Computed values

When monazite-type CaSO4 (P2_1/c) is calculated with DFT-r2SCAN, the E_f is -2.38 eV atom⁻¹. Experiment gives CaSO4 (Cmcm) a formation enthalpy of -1432.7 kJ/mol (298 K). When La4Mg7Ge6 (C2/m) is calculated with DFT-r2SCAN, the E_f is -0.67 eV atom⁻¹. We ran DFT-r2SCAN on Y7CoS5 (Cmcm) and found that its E_f is -1.77 eV atom⁻¹. We ran r2SCAN+rVV10 on Cs2Ag2PuTe4 (C2/m) and found that its E_f is -0.97 eV atom⁻¹.